{"formula": "InAl₆P₂Sb₅", "sg": "R3m", "xc": "DFT (LDA)", "formation energy [eV/atom]": -0.23}
{"formula": "Ba₂ZnS₃", "sg": "P-6", "xc": "DFT-PBE", "mean electron effective mass [m_e]": 0.57}
{"formula": "AlBP₂", "sg": "P-4m2", "xc": "DFT-PBE", "formation energy [eV/atom]": -0.30}
{"formula": "CdFe4P4S", "sg": "I4/mmm", "xc": "DFT-PBEsol", "formation energy [eV/atom]": 0.13}